{"formula": "clean (111) surface of rhodium", "case": "surface Rh atom (bonded to 9 Rh, and to C of the adsorbate; 0.1 Å above the adsorbate-free surface's top heavy atom; one of 2 alike) beside the adsorbed product of the step Ni(CO)4 → Ni(CO)3* + CO*, surface concentration Γ = 1.01 nm⁻²", "xc": "RPBE ΔSCF on r²SCAN+rVV10 geometries", "remark": "its lab check passed, but had no case like this; the product may have lower forms", "BE(Rh 3d5/2) relative to the Fermi edge with single-line experimental calibration [eV]": 306.91, "Rh 3d5/2 BE shift from the substrate signal [eV]": -0.31}